First-principles data

1. Sn2Se3Te (P-3m1): LDA volume 26.3 Å³ per atom